Computed values

Formula & Space group & Functional & Remark & ΔH$_{mix}$ relative to Li$_2$TaNbO$_6$ (C2) and Na$_2$TaNbO$_6$ (C2) [meV/atom] \\
\hline
ordered Na$_{0.5}$Li$_{0.5}$Ta$_{0.5}$Nb$_{0.5}$O$_3$ & C2 & B3LYP & doubtful: it includes the strain energy of another functional's geometry & -4.558 \\